Calculated properties

Formula; Space group; System; Method; Remark; Result
intermetallic SrIn₂; -; slab model of the (101̄0) surface, ≈9 Å thick, In → Mg substitution at the outermost In sites; DFT-PBE; -; workfunction 2.93 eV
Bi2 S3 Sb2 Se1 Te2; -; 2D sheet; DFT-PBE; -; "theoretical maximum gap around the Fermi energy 0.424 eV; theoretical occupied-unoccupied gap 0.424 eV"
trigonal C2 Si1 Ti1; P3m1, no. 156; (112̄0) surface, 6.4 Å thick film; DFT-PBE; -; "avg. NN distance rNN 1.884 angstrom; vertical distance between the film's topmost and bottommost nuclei 5.016 angstrom; minimum nearest-neighbour distance 1.793 angstrom"
M'-YTaO4; P2/c; -; DFT-PBEsol; -; average distance between Y and its 8 nearest neighbours 2.353 angstrom
rhombohedral iron cobalt indium antimonide (Fe₂Co₄InSb); R3̄m, no. 166; -; DFT-PBE; doubtful; "electronic density of states near the Fermi level (within about 0.4 eV) 0.694 states/eV per atom; spin polarisation in the vicinity of the Fermi level -47.37 %"
tetragonal intermetallic W₄Ag; I4/mmm, no. 139; -; DFT-PBEsol; without LO-TO splitting; highest Γ-point phonon frequency 215 cm^-1
hexagonal yttrium scandium silicide (Y₂Sc₂Si₃); P6̄m2, no. 187; (112̄0) surface, 11.8 Å thick film; DFT-PBE; -; electronic density of states near the Fermi level (within about 0.2 eV) 0.663 states/eV per atom
rhombohedral zinc tin nitride; R3m, no. 160; -; MACE-MPA-0 (machine-learned potential); -; volume 14.1 Å³/atom
trigonal cadmium zinc sulfide (CdZn₅S₆); P3m1, no. 156; -; SevenNet-0 (machine-learned potential); -; "elastic tensor component C44 22.69 GPa; Hill-averaged Poisson ratio 0.323; longitudinal sound speed in the polycrystalline material 4.956 km/s; polycrystalline shear wave velocity 2.532 km/s; elastic Debye temperature θD 305.3 K"
monoclinic intermetallic Mg₄PdZn; C2/m, no. 12; (100) surface, 5.0 Å thick film; DFT-PBEsol; doubtful: it includes the strain energy of another functional's geometry; specific surface energy 0.95 J m⁻²
HfMoO5; Pmn21; (100) surface, 5.7 Å film; PBE0@PBE; -; valence band maximum below the vacuum level 8.48 eV
Ag6InSn; P4/mmm; Hg substituting for In, 1 in 4; DFT-PBEsol; -; substitution energy E_sub 0.25 eV
andalusite (Al₂SiO₅); -; Zn on the Al site (Zn_Al) (5-fold site), substituted fraction x = 1/8; SevenNet-0+D3(BJ) (machine-learned potential); -; substitution energy E_sub 5.82 eV
tetragonal C1 Ge1 Si2; P4̄m2, no. 115; neutral Si on the Ge site (Si_Ge), 32-atom supercell, -1% in-plane biaxial strain, (001)-oriented in the ordered crystal's frame, pure-element reservoirs; DFT-PBEsol; doubtful: it includes the strain energy of another functional's geometry; E_form -0.23 eV
trigonal cadmium mercury sulfide (CdHg₂S₃); P3m1, no. 156; -; Stillinger-Weber (force field); -; volume 25.0 Å³/atom
trigonal Ge1 Si5; P3m1, no. 156; (112̄0) surface, 3.9 Å thick hydrogen-passivated film; PBE0@PBE; -; CBM depth below vacuum 2.34 eV
K3Cl2Br; P-3m1; neutral Cl-on-Br antisite, 36-atom cell, from the pure elements; DFT-PBE; -; E_form -0.31 eV
RuNiGeSi; Pmn21; (010) surface, 16.5 Å film; DFT (LDA); doubtful: it includes the strain energy of another functional's geometry; specific surface energy 2.65 J m⁻²
pyrite-type ZnSe2; Pa-3; -; PW91; -; "theoretical maximum gap around the Fermi energy 0.895 eV; theoretical occupied-unoccupied gap 0.895 eV"
monoclinic Mo2 S5 Ta2 Te3; Cm, no. 8; Cl on the S site (Cl_S) (site 3 of 5), substituted fraction x = 1/10; PBE+D3(BJ); doubtful; electronic density of states near the Fermi level (within about 0.4 eV) 0.363 states/eV per atom
Al2InGaTeSe3; Cm; -; PET-OMAD-S+D3(BJ) (machine-learned potential); -; incompressibility 35 GPa
Al2AsSb; R3m; (11-20) surface, 6.3 Å film; r²SCAN+rVV10; -; theoretical energy band gap 0.37 eV
trigonal Ge1 S1 Se1; P3m1, no. 156; 2D sheet, 2 ML; PBE+D3(BJ); -; "avg. NN distance rNN 2.480 angstrom; height difference Δz between the highest and lowest atoms 8.734 angstrom; mean spacing of neighbouring layers 5.828 angstrom"
tetragonal Al1 As2 Ga2 P1; I4̄m2, no. 119; (100) surface, 4.0 Å thick film; DFT-PBEsol; -; "avg. NN distance rNN 2.348 angstrom; vertical distance between the film's topmost and bottommost nuclei 3.264 angstrom; minimum nearest-neighbour distance 2.279 angstrom"